crystal  symmetry  theory  remark  result
AgMoSbO₆  #163  r²SCAN  -  gap slope with pressure -58.0 meV/GPa; calculated gap slope with log volume 3.44 eV; calculated least direct gap slope with log volume 2.75 eV; hydrostatic bulk modulus 59.3 GPa
Ta3O7F  Cmmm  r²SCAN  -  gap slope with pressure 9.7 meV/GPa; calculated gap slope with log volume -2.46 eV; calculated least direct gap slope with log volume -3.28 eV; hydrostatic bulk modulus 255 GPa
CdIn₂SiAs₄  #121  r²SCAN+rVV10  -  gap slope with pressure 97.1 meV/GPa; calculated gap slope with log volume -6.31 eV; calculated least direct gap slope with log volume -6.31 eV; hydrostatic bulk modulus 64.9 GPa
V₂Se₉  #15  r²SCAN+rVV10  -  gap slope with pressure -123 meV/GPa; calculated gap slope with log volume 2.17 eV; calculated least direct gap slope with log volume 1.99 eV; log moment slope with log volume 0.71; hydrostatic bulk modulus 17.7 GPa
silver mercury iodide  #111  r²SCAN+rVV10  -  gap slope with pressure -40.6 meV/GPa; calculated gap slope with log volume 0.79 eV; calculated least direct gap slope with log volume 0.79 eV; hydrostatic bulk modulus 19.4 GPa
pertechnetyl fluoride  #14  r²SCAN+rVV10  -  gap slope with pressure -27.2 meV/GPa; calculated gap slope with log volume 0.66 eV; calculated least direct gap slope with log volume 0.88 eV; hydrostatic bulk modulus 24.3 GPa
Ba2Ag(BO3)2  C2/m  r²SCAN  -  gap slope with pressure 0.1 meV/GPa; calculated gap slope with log volume 0.00 eV; calculated least direct gap slope with log volume -0.66 eV; log moment slope with log volume -0.52; hydrostatic bulk modulus 58.5 GPa
manganese(II) hexafluorotitanate  #225  r²SCAN+U  -  gap slope with pressure -89.4 meV/GPa; calculated gap slope with log volume 7.21 eV; calculated least direct gap slope with log volume 7.17 eV; log moment slope with log volume 0.06; hydrostatic bulk modulus 80.6 GPa
K₆BaBr₈  #225  r²SCAN+rVV10  -  gap slope with pressure 172 meV/GPa; calculated gap slope with log volume -2.36 eV; calculated least direct gap slope with log volume -2.36 eV; hydrostatic bulk modulus 13.7 GPa
PHSF2  P21/c  r²SCAN+rVV10  -  gap slope with pressure -204 meV/GPa; calculated gap slope with log volume 2.04 eV; calculated least direct gap slope with log volume 2.02 eV; hydrostatic bulk modulus 10.0 GPa
Y₃AlTiS₇  #173  r²SCAN  -  gap slope with pressure -10.1 meV/GPa; calculated gap slope with log volume 0.65 eV; calculated least direct gap slope with log volume 0.61 eV; log moment slope with log volume 0.06; hydrostatic bulk modulus 64.9 GPa
NH₄Sn(HPO₄)F  #62  r²SCAN+rVV10  -  gap slope with pressure -46.7 meV/GPa; calculated gap slope with log volume 1.39 eV; calculated least direct gap slope with log volume 1.77 eV; hydrostatic bulk modulus 29.8 GPa
CaAg(SO₄)₂  #2  r²SCAN  -  gap slope with pressure -19.3 meV/GPa; calculated gap slope with log volume 0.35 eV; calculated least direct gap slope with log volume 0.21 eV; log moment slope with log volume 0.43; hydrostatic bulk modulus 18.3 GPa
NH4CoPO4·H2O  Pnma  r²SCAN+U+rVV10  -  gap slope with pressure -13.3 meV/GPa; calculated gap slope with log volume 0.74 eV; calculated least direct gap slope with log volume 0.68 eV; log moment slope with log volume 0.03; hydrostatic bulk modulus 55.9 GPa
Al₄SnS₇  #31  r²SCAN  -  gap slope with pressure -41.8 meV/GPa; calculated gap slope with log volume 1.04 eV; calculated least direct gap slope with log volume 1.05 eV; hydrostatic bulk modulus 24.9 GPa
spinel magnesium cobaltite  -  r²SCAN+U  -  gap slope with pressure 6.8 meV/GPa; calculated gap slope with log volume -1.47 eV; calculated least direct gap slope with log volume -1.29 eV; hydrostatic bulk modulus 215 GPa
aluminum phosphite  #176  r²SCAN  -  gap slope with pressure 64.4 meV/GPa; calculated gap slope with log volume -2.09 eV; calculated least direct gap slope with log volume -0.66 eV; hydrostatic bulk modulus 32.5 GPa
LiB₅O₇(OH)₂  #14  r²SCAN  -  gap slope with pressure 140 meV/GPa; calculated gap slope with log volume -3.53 eV; calculated least direct gap slope with log volume -3.47 eV; hydrostatic bulk modulus 25.3 GPa
BaCuFeF7  Cc  r²SCAN+U  -  gap slope with pressure -6.2 meV/GPa; calculated gap slope with log volume 0.41 eV; calculated least direct gap slope with log volume 0.42 eV; log moment slope with log volume 0.01; hydrostatic bulk modulus 65.1 GPa
barium ditelluride  #140  r²SCAN+rVV10  -  gap slope with pressure -13.2 meV/GPa; calculated gap slope with log volume 0.44 eV; calculated least direct gap slope with log volume -0.40 eV; hydrostatic bulk modulus 33.2 GPa
CaMg₁₄CoO₁₆  #47  r²SCAN+U  -  gap slope with pressure -7.7 meV/GPa; calculated gap slope with log volume 1.25 eV; log moment slope with log volume 0.03; hydrostatic bulk modulus 163 GPa
tetragonal sodium aluminum hydride  -  r²SCAN  -  gap slope with pressure -41.0 meV/GPa; calculated gap slope with log volume 0.84 eV; calculated least direct gap slope with log volume 1.02 eV; hydrostatic bulk modulus 20.5 GPa
BaIr₄S₈  #12  r²SCAN  -  gap slope with pressure 32.0 meV/GPa; calculated gap slope with log volume -3.75 eV; calculated least direct gap slope with log volume -2.97 eV; hydrostatic bulk modulus 117 GPa
C₆H₁₂CuN₂O₈  #43  r²SCAN+rVV10  -  gap slope with pressure -75.9 meV/GPa; calculated gap slope with log volume 2.01 eV; calculated least direct gap slope with log volume 2.01 eV; hydrostatic bulk modulus 26.5 GPa
Mg₂MnBr₆  #162  r²SCAN+U+rVV10  -  gap slope with pressure -49.9 meV/GPa; calculated gap slope with log volume 0.94 eV; calculated least direct gap slope with log volume 0.92 eV; log moment slope with log volume 0.01; hydrostatic bulk modulus 18.8 GPa
rubidium lithium sulfate  #14  r²SCAN  -  gap slope with pressure 153 meV/GPa; calculated gap slope with log volume -5.22 eV; calculated least direct gap slope with log volume -5.08 eV; hydrostatic bulk modulus 34.2 GPa
double perovskite Cs₂NaErCl₆  -  r²SCAN+rVV10  4f levels left out  gap slope with pressure -20.0 meV/GPa; calculated gap slope with log volume 0.50 eV; calculated least direct gap slope with log volume 0.50 eV; hydrostatic bulk modulus 25.1 GPa
AgCu(BF₄)₂  #164  r²SCAN  -  gap slope with pressure 29.9 meV/GPa; calculated gap slope with log volume -1.24 eV; calculated least direct gap slope with log volume -1.26 eV; hydrostatic bulk modulus 41.4 GPa
TmBi₂O₄I  #123  r²SCAN  4f levels left out  gap slope with pressure 107 meV/GPa; calculated gap slope with log volume -7.35 eV; calculated least direct gap slope with log volume -8.15 eV; hydrostatic bulk modulus 68.4 GPa
Ca₃CrN₄  #31  r²SCAN  -  gap slope with pressure 15.1 meV/GPa; calculated gap slope with log volume -1.39 eV; calculated least direct gap slope with log volume -1.70 eV; hydrostatic bulk modulus 91.9 GPa
Mg₂FeTaO₆  #11  r²SCAN+U  -  gap slope with pressure -0.3 meV/GPa; calculated gap slope with log volume 0.05 eV; calculated least direct gap slope with log volume -0.21 eV; log moment slope with log volume 0.06; hydrostatic bulk modulus 183 GPa
Ba₃Fe₂O₈  #12  r²SCAN+U  -  gap slope with pressure -9.6 meV/GPa; calculated gap slope with log volume 0.70 eV; calculated least direct gap slope with log volume 0.10 eV; log moment slope with log volume 0.16; hydrostatic bulk modulus 73.8 GPa